DFT results

When the reaction OH* + H2S → SH* + H2O (surface group's replacement) on OH-covered wurtzite ZnO(0001) with 5.6 bridging OH groups per nm² (1.08 nm² cell) is calculated with rev-vdW-DF2//r²SCAN+rVV10 (remark: not checked against measurements; a barrierless path may exist; a higher saddle may lie on the way; the polar slab has an unscreened field; the product isn't quite the equation's; the saddle covers only a later part of the step; the saddle covers only part of the step), the ΔE‡_rev (adsorbed products) is 0.43 eV.
We ran DFT-HSE06 on a near-interface Ge dangling-bond defect backed by one Ge and two Si at SiO2 on relaxed Si0.75Ge0.25(001) (0.9 Å into the Si0.75Ge0.25 from interface 1, total charge 0, reaction: Ge-H → bare Ge + H in a nearby bond) (remark: one path at one site in one model; more than one step, with one saddle converged; the products have a lower arrangement; this method missed its lab check) and found that its reverse activation energy is 0.27 eV.
When the etch step (*Si)(*SiH)2Si(OH) + H2O(g) + NH3(g) → (*SiH)2Si(OH)2 + *SiH + NH3(g) (H2O breaking the Si-Si back bond, with NH3 as the proton's relay) on Si(110), with one H on each top Si atom (1.25 nm² cell) is calculated with rev-vdW-DF2//r²SCAN+rVV10 (remark: r2SCAN+rVV10 missed its lab check on barriers; a higher saddle may lie on the way; the saddle covers only a later part of the step; the saddle covers only part of the step), the ΔE‡_rev (adsorbed products → TS) is 1.28 eV.
When the reaction N-H* + TiF4 → N-TiF3* + HF (first ligand exchange) on TiN(111) capped by a complete NH layer occupying the next N layer's sites (0.93 nm² cell) is calculated with RPBE//r²SCAN+rVV10 (remark: r2SCAN+rVV10 missed its lab check on barriers; a higher saddle may lie on the way; the saddle covers only a later part of the step; the saddle covers only part of the step), the ΔE‡_rev (adsorbed products) is 0.16 eV.
We ran r²SCAN+rVV10 on a Ge dangling bond (backed by three Ge) near the interface of HfO2 on Ge(001) (0.7 Å into the Ge from interface 2, the lower (001) face of Ge against HfO2, total charge 0, reaction: Ge-H + HF → Ge-F + H2) (remark: one path at one site in one model; an end point may not be fully relaxed; more than one step, with one saddle converged; HSE06 and r2SCAN have different tops; not checked against measurements) and found that its reverse activation energy is 1.13 eV.
We ran HISS on vacant O site near the boundary between non-crystalline HfO2 and non-crystalline InGaZnO4 (5.6 Å into the amorphous HfO2 from interface 2, total charge +2, reaction: H in the O vacancy + H on a nearby anion → the vacancy + H2) (remark: one path at one site in one model; the H2 is bound to the site; the end is hardly a minimum; only one step of a longer route, starting from an intermediate; not checked against measurements) and found that its reverse activation energy is 0.04 eV and its ΔE = E_final − E_initial is 0.17 eV.
When the reaction RuO4 → RuO3* + O* (dissociative adsorption) on bare Al(111) (1.10 nm² cell) is calculated with rev-vdW-DF2//r²SCAN+rVV10 (remark: r2SCAN+rVV10 missed its lab check on barriers; a higher saddle may lie on the way; a lower path may exist; other bonds change too; the saddle covers only a later part of the step; the saddle covers only part of the step), the reverse activation energy is 1.56 eV.
We ran rev-vdW-DF2//r²SCAN+rVV10 on the etch step (*O)SiF3 + HF(g) + H2O(g) → *OH + H2O(g) + SiF4(g) (HF breaking the last Si-O back bond, with H2O as the proton's relay; once the site has reacted with 2 HF) on a-SiO2 surface, OH coverage 4.1 nm⁻² (at a site where one Si atom starts bonded to F at 1.57, F at 1.57, F at 1.57, O at 1.59 Å, 1.45 nm² cell) (remark: r2SCAN+rVV10 missed its lab check on barriers; one patch of a glass that a learned potential made; one site of one small amorphous model; the surface is metastable, as it has a lower form) and found that its barrier for the reverse step, starting from the adsorbed products is 0.18 eV.
We ran HISS on a Si dangling bond (backed by two O and one Si) near the interface of SiO2 on Si(001) (model 2) (0.9 Å into the amorphous SiO2 from interface 1, total charge 0, reaction: Si-H → bare Si + H in a nearby bond) (remark: one path at one site in one model; the climb out of an intermediate well exceeds this barrier; more than one step, with one saddle converged; the same calculation in HSE06 missed its lab check) and found that its reverse activation energy is 0.46 eV.
We ran RPBE//r²SCAN+rVV10 on the reaction O-H* + O-SiH(NMe2)2* → (O)2SiH(NMe2)* + HNMe2 (later ligand exchange; following O-H* + SiH(NMe2)3 → O-SiH(NMe2)2* + HNMe2; the grafted Si is bonded to one O of the surface) on hydroxylated α-Al2O3(0001), with 15.3 bridging OH per nm² (1.37 nm² cell) (remark: r2SCAN+rVV10 missed its lab check on barriers; a higher saddle may lie on the way; a lower path may exist; other bonds change too; the by-product is still bonded) and found that its ΔE‡_rev (adsorbed products) is 0.58 eV.
When the etch step (*Ge)2(*GeH)Ge(OH) + HBr(g) → (*Ge)2(*GeH)GeBr + H2O(g) (HBr replacing OH) on Ge(100)-(2×1) saturated with coadsorbed OH and H (one of each per dimer, OH in a same-side arrangement along the row) (at the Ge that starts bonded to O at 1.80, Ge at 2.44, Ge at 2.45 and Ge at 2.52 Å, whose 1.80 Å bond breaks, 1.28 nm² cell) is calculated with HSE06-D3(BJ)//r²SCAN+rVV10 (remark: r2SCAN+rVV10 missed its lab check on barriers; a higher saddle may lie on the way; the saddle covers only a later part of the step; the saddle covers only part of the step), the ΔE‡_rev (adsorbed products → TS) is 0.72 eV.
We ran HISS on oxygen vacancy (V_O) in the vicinity of the HfO2/Si(001) interface (2.7 Å into the amorphous HfO2 from interface 1, the upper (001) face of Si against HfO2, total charge 0, reaction: the O vacancy + H2 → 2 H on its cations) (remark: one path at one site in one model; the H2 is bound to the site; a doubtful saddle; no saddle lies above both ends; not checked against measurements) and found that its reverse activation energy is 2.21 eV.
When an In dangling bond (back-bonded to two P and one O) near the Al2O3/In-terminated InP(001) interface (0.4 Å into the InP from interface 2, the lower cation-terminated (001) face of InP against Al2O3, total charge 0, reaction: In• + NH3 → In-NH2 + H) is calculated with DFT-r2SCAN (remark: one path at one site in one model; the released atom ends up bonded, not free; not checked against measurements), the reverse activation energy is 0.75 eV.
We ran HISS on O vacancy in the vicinity of the a-SiO2/a-HfO2 interface (model no. 2) (2.6 Å into the amorphous HfO2 from interface 1, total charge 0, reaction: the O vacancy + H2 → 2 H on its cations) (remark: one path at one site in one model; the products have a lower arrangement; not checked against measurements) and found that its reverse activation energy is 2.60 eV and its ΔE = E_final − E_initial is -1.94 eV.
We ran DFT-HSE06 on oxygen vacancy (V_O) in the vicinity of the Al2O3/Ge(001) interface (6.0 Å into the amorphous Al2O3 from interface 1, the upper (001) face of Ge against Al2O3, total charge +1, reaction: H in the O vacancy → the vacancy + H on a nearby anion) (remark: one path at one site in one model; a route with other bond changes is lower; an end point may not be fully relaxed; more than one step, with one saddle converged; the path dips below its end; not checked against measurements) and found that its reverse activation energy is 0.53 eV.
When the reaction N-SiH3* + N2H4 → N-SiH2(NHNH2)* + H2 (co-reactant's ligand exchange; following N-H* + SiH3(NiPr2) → N-SiH3* + HNiPr2; the grafted Si is bonded to one NH of the surface) on β-Si3N4(0001) with 6.0 NH2 and 6.0 NH per nm² (1.50 nm² cell) is calculated with RPBE//r²SCAN+rVV10 (remark: r2SCAN+rVV10 missed its lab check on barriers; a higher saddle may lie on the way; the saddle covers only a later part of the step; the saddle covers only part of the step), the ΔE‡_rev (adsorbed products → TS) is 1.47 eV.